Computed values

We ran r²SCAN on Y3Pd7As4 (C2/m) and found that its number of 4p electrons per arsenic atom in filled states is 3.7 and its mean energy of the filled arsenic 4p states measured from the Fermi level is -3.94 eV.